Computed values

an O vacancy with added H and F near the interface of amorphous SiO2 on amorphous InGaZnO4, 5.6 Å into the amorphous SiO2 from interface 1
functional: r2SCAN meta-GGA
remark: one site in one model; a lower state of another sort isn't counted; not checked against measurements
binding energy (positive if bound) relative to a free H atom and a free F atom (charge +2 before and after): 8.21 eV
binding energy (positive if bound) relative to a free H atom and a free F atom (Fermi level at the VBM of amorphous InGaZnO4): 8.21 eV
binding energy (positive if bound) relative to a free H atom and a free F atom (Fermi level at mid-gap of amorphous InGaZnO4): 8.21 eV
binding energy (positive if bound) relative to a free H atom and a free F atom (Fermi level at the CBM of amorphous InGaZnO4): 8.21 eV